trigonal S1 Se1 Zn2 in P3m1, -4.5% biaxial strain parallel to (0001), zero out-of-plane strain
functional: MS2
hole mass (harmonic mean over directions): 0.366 m_e

hexagonal Mo1 Se1 Te1 in P-6m2
functional: r2SCAN+rVV10
remark: doubtful: it includes the strain energy of another functional's geometry
formation energy: -0.5 eV/atom

Ge2BiSb3Te8 in Cm, -2.4% uniaxial strain along [100], other dimensions held
functional: PBEsol
mean distance to the nearest neighbour: 2.819 Å
shortest distance from Ge to its first shell of neighbours: 2.720 Å
longest distance from Ge to its first shell of neighbours: 3.372 Å

AuBS2 in I-42d
functional: PBE
volume: 16 Å³/atom